Calculated properties

HSE06 hybrid DFT predicts that a (10$\bar{1}$0) slab of Al$_{3}$Ga$_{2}$PtSc$_{3}$ [P$\bar{6}$2m] (slab thickness = 11.5 Å) (remark: doubtful: it includes the strain energy of another functional's geometry) has a γ$_{surf}$ of 1.79 J m⁻². v2-sregTM predicts that a (110)-oriented slab of CoFe$_{5}$Ni$_{4}$ (~8 Å thick ({310} of the parent tetragonal lattice)) has a workfunction of 4.33 eV.